According to DFT-PBE, Sr2TiSnO6 in Pmm2 has a volume per atom of 13 Å³/atom.
At the DFT (LDA) level, Al₇Ge₂Si₇ in #156 (using the Sn₇Ge₂Si₇ cell parameters) shows a theoretical band gap of 0.0 eV.
According to GLLB-SC, SnGe3Se4 in Pm (+1.5% biaxial strain in the (001) plane) has a reciprocal of the direction-averaged inverse hole effective mass of 0.527 m_0.
At the PBE+D3(BJ) level, CuBiO₂ in #99 shows a formation energy of -0.7 eV atom⁻¹.
At the MACE-MPA-0 (machine-learned potential) level, Y₂Ta₂O₉ in #12 (remark: without LO-TO splitting) shows a highest phonon wavenumber at q = 0 (without LO–TO splitting) of 906 1/cm.
According to vdW-DF, 2H-LiNbS₂ (uniaxial [112̄0] strain of -3.6%) has an E_strain of 11.79 meV/atom and a uniaxial normal stress (compression negative) of -6.467 GPa.
According to DFT-r2SCAN, GaAlB₂N₄ in #156 has a volume per atom of 8 Å³/atom.
According to PET-OMAD-S (machine-learned potential), Cs₃BiSbBr₉ in #156 (uniaxial [11̄00] strain of +1.2%) has an E_strain of 0.225 meV/atom and a uniaxial normal stress (compression negative) of 0.154 GPa.
According to DFT-PBEsol, Li₄AgF₅ in #12 (biaxial ε_∥ = -1.5%, (001) plane) has an electron band mass of 1.07 m_0.
At the DFT-PBE level, ordered GaP₀.₂₅As₀.₇₅ in #25 (using the Al₄PAs₃ cell parameters) shows a softest optical mode frequency at q = 0 (negative if unstable) of 72.24 1/cm.
According to PET-OMat-S (machine-learned potential), HfVO₄ in #7 (biaxial ε_∥ = -2%, (001) plane) has an E_strain of 9.708 meV/atom and an average in-plane stress (σ_xx + σ_yy)/2 (tensile > 0) of -7.238 GPa.
According to PBE+D3(BJ), Al₄TeSe₂S in #143 has an electron band mass of 0.49 m_0.
At the DFT-PBE level, BaRh₂ in #227 shows a bulk modulus K of 97 GPa.
According to DFT-PBEsol, ordered Hf₀.₂₅Ti₀.₇₅O₂ in #65 (uniaxial [010] strain of +0.75%) has a volume per atom of 11 Å³/atom.
According to PET-OMAD-S (machine-learned potential), NbSiC₂ in #156 (P3m1-ordered, unlike-pair fraction 25%) has a volume per atom of 12 Å³/atom.
At the HSE06@PBE level, Sr₂HfSnO₆ in #123 shows a theoretical direct band gap of 4.829 eV.
According to PET-OMAD-S (machine-learned potential), RbAg₂SbTe₄ in #121 has a formation energy of -0.1 eV atom⁻¹.
According to MACE-MPA-0 (machine-learned potential), PdIn₄ in #68 has a volume per atom of 24 Å³/atom.
According to DFT-PBE, In₃GaScN₅ in #160 has a crystallographic density D_x of 5.873 g/cm³, an average nearest-neighbor distance ⟨d_NN⟩ of 2.102 Å, an a-axis length of 3.485 Å, a cell length c of 42.67 Å and a mean bond length between the Sc site and its 4 nearest neighbours of 2.109 Å.
According to DFT (LDA), ordered InP₀.₆₂₅As₀.₃₇₅ in #6 has a formation energy of -0.2 eV atom⁻¹.
According to DFT-PBEsol, insoluble anhydrite (CaSO₄) has a softest optical mode frequency at q = 0 (negative if unstable) of 57.60 1/cm, a one-third of the trace of the high-frequency dielectric tensor of 2.743 and a static refractive index n(0) averaged over directions of 1.656. Measurements on it find an electronic permittivity of 2.5 (anhydrite, polycrystal, at optical frequencies) and a refractive index of 1.57 (anhydrite).
At the DFT-PBEsol level, La₂YAlO₆ in #38 shows a volume per atom of 14 Å³/atom.
At the DFT-PBEsol level, RbNb₂O₅ in #65 shows a mean density of states in a window of roughly ±0.4 eV centred on E_F of 0.201 states/eV per atom.
At the DFT-r2SCAN level, In₂Ga₂SeTe₃ in #25 shows a formation energy of -0.3 eV atom⁻¹.